Task: estimate the r2SCAN+rVV10 result for the reaction Si-O + CH3OH → Si-OCH3 + H-O of one molecule with one Si-O bond in amorphous organosilicate dielectric (SiCOH) averaging 0.67 methyl groups per silicon atom (simulated as Si₂₇C₁₈O₄₅H₅₄) (saddle-point geometry for one typical bond, originally r(Si–O) = 1.62 Å, θ(Si–O–Si) = 139°, CN(attacked Si) = 4 O, CN(leaving O) = 2 Si) (remark: the glass is a bond-switching model).
Answer: QTAIM charge of the attacked Si center 3.26 e, Bader charge on the leaving O atom -1.54 e, atoms-in-molecules (AIM) net charge of the molecule's oxygen -1.32 e and q_Bader(transferred H) 0.64 e

Q: What does r2SCAN+rVV10 give for the reaction Si-Si + NH3 → Si-NH2 + H-Si of one molecule with one Si-Si bond in hydrogenated amorphous SiC with 42 atomic percent hydrogen (simulated as Si₄₀C₄₄H₆₀) (at one 2.39 Å bond picked for a low product, with the attacked Si bonded to 1 H, 2 C and 1 Si, and the leaving Si to 2 C and 2 Si at angles of 95°, 115° and 130° to the bond, with the molecule beside it, before it reacts) (remark: the glass is a bond-switching model; other bonds change too)?
A: The QTAIM charge of the attacked Si center is 1.99 e, the Bader charge on the leaving Si atom is 1.61 e, the atoms-in-molecules (AIM) net charge of the molecule's nitrogen is -1.24 e and the q_Bader(transferred H) is 0.42 e.

Task: estimate the r2SCAN+rVV10 result for the reaction Si-CH3 + HF → Si-F + CH4 of one molecule with one Si-CH3 bond in hydrogenated amorphous silicon carbonitride (a-SiCN:H, 39 at.% H, Si₃₆N₂₂C₂₈H₅₄ cell) (at one 1.85 Å bond picked for a low product, with the attacked Si bonded to 2 N and 2 C, and the leaving C to 3 H and 1 Si at angles of 108°, 110° and 114° to the bond, at the transition state) (remark: the glass is a bond-switching model; the highest of 2 saddles).
Answer: QTAIM charge of the attacked Si center 2.95 e, Bader charge on the leaving C atom -0.53 e, atoms-in-molecules (AIM) net charge of the molecule's fluorine -0.80 e and q_Bader(transferred H) 0.27 e